Computed values

Task: estimate the r2SCAN+rVV10 result for Bi$_2$SbTe$_3$ [P$\bar{3}$m1].
Answer: average volume per atom 34 Å³ per atom

Task: estimate the r2SCAN result for Mg$_{31}$CuO$_{32}$ [P4/mmm] (remark: the magnetic order is undecided).
Answer: magnetic moment 0.0 μB per atom

Q: What does r2SCAN give for MoW$_{18}$Zn$_{17}$N$_{36}$ [P$\bar{3}$m1]?
A: The ρ$_{calc}$ is 11.71 g/cc, the decomposition energy (negative if stable) is 67 meV atom⁻¹, the cohesive energy is 5.20 eV/atom and the electronic density of states at the Fermi level N(E$_F$) is 0.09 per eV per atom.

Task: estimate the HSE06 result for barium niobium gallium silicate [P321].
Answer: calculated E$_{gap}$ 5.2 eV

Q: What does r2SCAN+rVV10 give for CaBe2Ge2-type Pd$_2$SrSb$_2$?
A: The ρ$_{calc}$ is 7.81 g/cc, the decomposition energy (negative if stable) is -26 meV atom⁻¹, the cohesive energy is 4.11 eV/atom and the electronic density of states at the Fermi level N(E$_F$) is 0.41 per eV per atom.

Q: What does r2SCAN give for Hf$_{15}$CaGe$_{16}$ [Cm]?
A: The average volume per atom is 18 Å³ per atom.

Q: What does r2SCAN give for Mn$_2$NdSr$_3$O$_8$ [Amm2]?
A: The shear modulus of elasticity is 81 GPa and the modulus of elasticity is 204 GPa.

Q: What does r2SCAN give for Zr$_{48}$C [P$\bar{3}$1m] (non-spin-polarized)?
A: The average volume per atom is 23 Å³ per atom.